compound  space group  system  method  remark  result
InAu$_{2}$Sr (10$\bar{1}$0) surface  #194  t$_{film}$ = 8.3 Å  PBEsol  -  surface energy 0.93 J/m2
Cu$_{2}$Ni$_{2}$Ru (10$\bar{1}$1) surface  #166  t$_{film}$ = 4.4 Å  r2SCAN  -  mean distance to the nearest neighbour 2.413 Å; distance between the film's outermost nuclei 3.618 Å; shortest distance between two atoms 2.406 Å
CoFe$_{3}$Mn  #44  -  PBEsol  doubtful  longitudinal speed of sound in a polycrystal 7.005 km/s; transverse speed of sound in a polycrystal 4.207 km/s; elastic Debye temperature 639.6 K
ZrHfAs$_{2}$S$_{2}$  #5  neutral interstitial H (H$_\text{i}$), 30 atoms per supercell  SOGGA  -  density of states within about 0.4 eV of the Fermi level 0.146 states/eV per atom
PtU$_{2}$C$_{2}$ (110) surface  #139  t$_{film}$ = 9.8 Å  LDA  -  work function 3.04 eV
Cu$_{2}$GeSe$_{2}$Te (100) surface  #44  t$_{film}$ = 8.1 Å  r2SCAN  -  mean distance to the nearest neighbour 2.394 Å; distance between the film's outermost nuclei 6.693 Å; shortest distance between two atoms 2.322 Å
InSb  -  film, in (110) orientation,, thickness: approx. 8 Å  r2SCAN  -  work function 4.84 eV
Al$_{4}$NiRh$_{2}$Ir  #38  -  r2SCAN  -  lattice constant a 4.210 Å; lattice constant b 5.855 Å; lattice constant c 8.435 Å; density 9.018 g/cm³; mean distance to the nearest neighbour 2.551 Å; mean distance from Ir to its 8 nearest neighbours 2.569 Å
Ge$_{4}$TeS$_{3}$Se$_{4}$  #1  -  rev-vdW-DF2  -  volume 27.1 Å³/atom
Au$_{6}$MgBa$_{2}$Si  #166  substitutional Ag impurity at the Au site (Ag$_\text{Au}$), 1-in-18 replacement  PBEsol  -  substitution energy 0.56 eV
Ca2Rh2Zn  C2/c  (100) surface, 14.1 Å film  r2SCAN  -  mean distance to the nearest neighbour 2.650 Å; distance between the film's outermost nuclei 12.39 Å; shortest distance between two atoms 2.447 Å
Hf$_{2}$AgLiSc$_{2}$Se$_{8}$  #44  -  HSE06  -  volume 24.7 Å³/atom
FeCN$_{2}$  #194  -  r2SCAN  not the ground state; doubtful: the run may have ended in a false, metastable or unconverged electronic or spin state  calculated band gap 0.00 eV
Ti4Ru5Ga  P4/mmm  Si substituting for Ga, 1 in 4  PBEsol  -  density of states within about 0.4 eV of the Fermi level 0.287 states/eV per atom
GaBPSb  #8  -  r2SCAN  -  density of states within about 0.4 eV of the Fermi level 0.057 states/eV per atom
In$_{2}$Mg$_{5}$Sr (010) surface  #71  t$_{film}$ = 8.7 Å  HSEsol  -  work function 3.46 eV
Cu$_{4}$Pt$_{3}$  #139  -  PET-OMat-S (machine-learned potential)  -  bulk modulus 181 GPa
Mo$_{3}$Nb$_{2}$Ti  #123  substitutional Ta impurity at the Nb site (Ta$_\text{Nb}$), 1-in-8 replacement  optB88-vdW  -  density of states within about 0.4 eV of the Fermi level 1.049 states/eV per atom
Ca$_{6}$S$_{5}$ (010) surface  #12  t$_{film}$ = 11.9 Å  HSE06  -  surface energy 0.92 J/m2
CuBiSF2  Cmcm  neutral S vacancy, 30-atom cell  DD-r2SCANH+SOC  -  calculated widest gap near the Fermi level 2.694 eV; calculated gap between filled and empty levels 2.694 eV
PdRb$_{2}$Br$_{4}$Cl$_{2}$  #139  neutral Pd-on-Br antisite (Pd$_\text{Br}$), 36 atoms per supercell  HSE06  -  calculated widest gap near the Fermi level 0.536 eV; calculated gap between filled and empty levels 0.000 eV
Au$_{2}$NiFe  #99  substitutional Co impurity at the Ni site (Co$_\text{Ni}$), 1-in-8 replacement  PBEsol  -  substitution energy 0.13 eV
NbSi$_{4}$C$_{5}$  #156  neutral Si vacancy (V$_\text{Si}$) (site 4 of 4), 70-atom cell, μ$_{i}$ = μ$_{i}$(pure element)  optB88-vdW  doubtful: it includes the strain energy of another functional's geometry  defect formation energy 7.01 eV
Sn$_{4}$AgAuNi$_{2}$ (010) surface  #12  t$_{film}$ = 4.1 Å  LDA  -  work function 4.51 eV
PtSn$_{2}$HfS$_{8}$  #156  -  HISS  -  calculated widest gap near the Fermi level 1.905 eV; calculated gap between filled and empty levels 1.905 eV
Al$_{3}$CuY$_{3}$Ge$_{2}$  #157  neutral Y vacancy (V$_\text{Y}$), 27 atoms per supercell  HISS  -  density of states within about 0.4 eV of the Fermi level 0.329 states/eV per atom
Au$_{4}$Ni$_{3}$  #139  neutral interstitial H (H$_\text{i}$), 35 atoms per supercell  r2SCAN  doubtful  largest shift of a host atom 0.092 Å
Ag$_{2}$CaGeSi (100) surface  #107  t$_{film}$ = 6.4 Å  HSE06  doubtful: it includes the strain energy of another functional's geometry  surface energy 1.02 J/m2
AlNi$_{3}$ (100) surface  #59  t$_{film}$ = 6.1 Å  MS-PBEl  -  work function 4.88 eV
Al$_{4}$GaB$_{3}$P$_{8}$  #8  neutral P vacancy (V$_\text{P}$) (site 5 of 6), 32 atoms per supercell  HSEsol  doubtful: the run may have ended in a false, metastable or unconverged electronic or spin state  calculated widest gap near the Fermi level 0.574 eV; calculated gap between filled and empty levels 0.000 eV; net spin moment of the cell 0.000 μB; largest spin moment on one atom 0.000 μB
MoNbHf$_{2}$C$_{4}$  #160  -  r2SCAN+D3(BJ)+SOC  -  calculated band gap 0.00 eV
Ga$_{2}$BaSe$_{4}$  #66  substitutional I impurity at the Se site (I$_\text{Se}$) (site 1 of 2), 1-in-16 replacement  r2SCAN  -  calculated widest gap near the Fermi level 1.895 eV; calculated gap between filled and empty levels 0.000 eV